Cu(110) with adsorbed BCl₃ and no other surface species or termination layer, not dissociated, surface concentration 0.93E14 cm-2 by rev-vdW-DF2 → shortest bond from adsorbate B to surface Cu 2.19 Å